First-principles data

| formula | space group | system | theory | remark | result |
|---|---|---|---|---|---|
| tetragonal LaAl<sub>3</sub>Si | I4mm | point defect In<sub>Al</sub> (5-fold site), substitution level 1/15 | LAK | - | density of states within about 0.4 eV of the Fermi level 0.404 states/eV per atom |
| rhombohedral Ca<sub>2</sub>AuO<sub>2</sub>Br (11-20) surface | R-3m | 3.8 Å thick film | r2SCAN+D4 | - | surface energy 0.8 J/m² |
| orthorhombic InAl<sub>3</sub>AsSb<sub>3</sub> | Amm2 | point defect Ge<sub>Al</sub> (next to 1 As and 3 Sb), substitution level 1/12 | r²SCAN | doubtful | substitution energy 1.5 eV |
| rhombohedral Pd<sub>2</sub>AgB | R3m | point defect V<sub>Pd</sub><sup>×</sup> (site 2 of 2), 28-atom host supercell | r²SCAN | - | mean outward shift of the defect site's first shell of neighbours -0.005 Å; largest shift of a host atom 0.095 Å |
| tetragonal MgRh<sub>4</sub>Al<sub>3</sub> | P4/mmm | - | GGA-PBEsol | - | density of states within about 0.4 eV of the Fermi level 0.182 states/eV per atom |
| orthorhombic Zr<sub>3</sub>IrN | Cmcm | point defect Zr<sub>Ir</sub><sup>×</sup>, 30-atom host supercell | r²SCAN | - | density of states within about 0.4 eV of the Fermi level 0.595 states/eV per atom |
| orthorhombic SrSnO<sub>3</sub> (strontium stannate) | C222<sub>1</sub> | point defect F<sub>O</sub> (site 1 of 4), substitution level 1/24 | r²SCAN | - | substitution energy 0.6 eV |
| tetragonal TaAs<sub>2</sub> (tantalum diarsenide) | I4/mmm | (101) surface plane, 9.5 Å thick film | MS1 | - | work function 4.8 eV |
| tetragonal Ga<sub>2</sub>Se<sub>2</sub>Te | I4<sub>1</sub>md | point defect Pb<sub>Ga</sub>, substitution level 1/12 | optPBE-vdW | doubtful: it includes the strain energy of another functional's geometry | substitution energy 1.3 eV |
| rhombohedral GeHfO<sub>3</sub> (11-20) surface | R3m | 5.8 Å thick film | sX-LDA | - | ionization potential 6.8 eV |
| rhombohedral Y<sub>4</sub>Ag<sub>2</sub>ZnAl (10-10) surface | R-3m | 4.4 Å thick film | BEEF-vdW | - | theoretical band gap 0.0 eV |
| CoSn2 | I4/mcm | Ni substituting for Co, 1 in 8 | r²SCAN | - | density of states within about 0.4 eV of the Fermi level 0.472 states/eV per atom |
| Y3Co2Al9 | C2/m | neutral Co-on-Y antisite (17-fold site), 28-atom cell, from the pure elements | HSE | doubtful: it includes the strain energy of another functional's geometry | defect formation energy 3.5 eV |
| HNiOCl | R3m | (010) surface, 6.5 Å film | GGA-PBEsol | - | distance between the film's outermost nuclei 5.475 Å; shortest distance between two atoms 0.981 Å |
| rhombohedral Pd<sub>6</sub>Ga<sub>8</sub>Al (10-11) surface | R-3 | 11.7 Å thick film | GGA-PBEsol | - | work function 4.4 eV |
| monoclinic Cd<sub>2</sub>OS (010) surface | Cm | 7.7 Å thick film | HSE | - | theoretical band gap 2.2 eV |
| KAgF3 | Pnma | (100) surface, 6.2 Å film | GGA-PBEsol | - | theoretical band gap 0.0 eV |
| rhombohedral MgHfO<sub>3</sub> (magnesium hafnate) | R-3 | (10-11) surface plane, 13.1 Å thick film | WC | - | theoretical band gap 3.8 eV |
| La2AgCu3 | Fmmm | Pd substituting for Ag, 1 in 6 | AM05 | doubtful: it includes the strain energy of another functional's geometry | substitution energy -1.1 eV |
| tetragonal PtAu<sub>4</sub>Cu<sub>5</sub> (101) surface | P4/mmm | 11.0 Å thick film | GGA-PBEsol | doubtful | density of states within about 0.2 eV of the Fermi level 0.412 states/eV per atom |
| tetragonal Y<sub>3</sub>VPd<sub>12</sub> | P4/mmm | - | BEEF-vdW | - | density of states within about 0.4 eV of the Fermi level 0.535 states/eV per atom |
| tetragonal BaCaMg<sub>4</sub>Au<sub>6</sub> | I4/mmm | - | HSE | - | energy of formation -0.5 eV per atom |
| monoclinic W<sub>3</sub>Si<sub>5</sub>C<sub>8</sub> | Pm | point defect N<sub>C</sub> (site 6 of 8), substitution level 1/16 | r2SCAN+SOC | doubtful: the cells may differ in a second way, such as a distortion that only some of them made, so their differences needn't come from the stated change | density of states within about 0.4 eV of the Fermi level 0.254 states/eV per atom |
| orthorhombic GeO<sub>2</sub> (germanium oxide) | Pna2<sub>1</sub> | (100) surface plane, 5.2 Å thick film | HSEsol | - | electron affinity 4.0 eV |
| InGa3TeSe3 | Cm | sheet, 2 layers | HSE06+D3 | doubtful | electron affinity 4.1 eV |
| TiMoCN | P3 | - | HSE03 | - | density of states within about 0.4 eV of the Fermi level 0.310 states/eV per atom |
| tetragonal BaPdSi<sub>3</sub> (100) surface | I4mm | 4.4 Å thick film | GGA-PBEsol | - | surface energy 0.9 J/m² |
| ScGe2 | Cmcm | - | r2SCAN+SOC | - | density of states within about 0.2 eV of the Fermi level 0.378 states/eV per atom |
| Co3Pd | Pm-3m | (111) surface, 6.2 Å film | v2-sregTM | - | density of states within about 0.2 eV of the Fermi level 1.044 states/eV per atom; spin polarisation near the Fermi level -62.12 %; largest spin moment on one atom 1.907 μB |
| tetragonal Ir<sub>4</sub>Rh (110) surface | I4/m | 8.5 Å thick film | optB88-vdW | doubtful: it includes the strain energy of another functional's geometry | surface energy 3.4 J/m² |
| orthorhombic CsNaHgS<sub>2</sub> | Cmme | point defect Cd<sub>Hg</sub>, substitution level 1/6 | GGA-PBEsol | - | theoretical widest gap near the Fermi level 2.340 eV; theoretical gap between filled and empty levels 2.340 eV |
| triclinic BaPt<sub>2</sub>InSn | P-1 | point defect C<sub>i</sub><sup>×</sup>, 30-atom supercell, referenced to the pure elements | rMS-RPBEl | doubtful: it includes the strain energy of another functional's geometry | defect formation energy 2.3 eV |